{"compound": "HfS₆SnTa", "space_group": "P3m1", "system": "neutral sulfur-site vacancy (site 5 of 6), 36-atom cell", "method": "rVV10", "average DOS within approximately ±0.4 eV of the Fermi level [states/eV per atom]": 0.234}
{"compound": "CSiV₃", "space_group": "Pnma", "system": "neutral silicon-site vacancy, 40-atom cell", "method": "r²SCAN+D3(BJ)-ATM", "average DOS within approximately ±0.4 eV of the Fermi level [states/eV per atom]": 0.621}